DFT results

HgLuF5 [P63/m] by PBE0 → calculated least direct gap 6.01 eV, density 5.64 g/cm³
SnBeCs2Te4 [C2/c] by r2SCAN → calculated least direct gap 0.76 eV
magnesium antimonide [I41/acd] by HSE06 → calculated least direct gap 1.74 eV
CsHg2Cl5 [P21/m] by HSE06 → calculated least direct gap 3.87 eV, calculated band gap with spin-orbit coupling 3.65 eV
Cd2AsBr [I-42d] by HSE06+D3 → calculated least direct gap 1.48 eV, calculated band gap with spin-orbit coupling 1.38 eV, density 5.26 g/cm³, energy above competing phases 62 meV/atom
Cd3Na2Si3O10 [C2/c] by r2SCAN → calculated least direct gap 3.16 eV
TlCs2As7 [P212121] by HSE06 → calculated least direct gap 1.37 eV
CsSn3As3 [Pnma] by HSE06 → calculated least direct gap 1.38 eV, density 5.10 g/cm³, energy above competing phases -70 meV/atom
Ga2BaNa2O2N2 [P42/m] by HSE06 → calculated least direct gap 2.83 eV
BaSe2 [P3121] by HSE06 → calculated least direct gap 1.32 eV
MgK2Te2 [Ibam] by HSE06 → calculated least direct gap 3.41 eV
WVO4 [Pc] by r²SCAN+U+rVV10 → calculated least direct gap 0.77 eV